Computed values

Mg1 Ni2 Si2(100) surface (space group I4/mmm, No. 139), 11.4-Å-thick slab; r2SCAN+rVV10; work function 4.69 eV
Ni3 W1(0001) surface (space group P6_3/mmc, No. 194), 8.4-Å-thick slab; DFT (LDA); work function 5.24 eV
Sc1 Sn1 Zn1(010) surface (space group Pnma, No. 62), 4.3-Å-thick slab; DFT-HSE06; work function 4.22 eV
Al1 Co2 Cu2(10-11) surface (space group R-3m, No. 166), 8.8-Å-thick slab; DFT-r2SCAN (remark: doubtful); work function 4.24 eV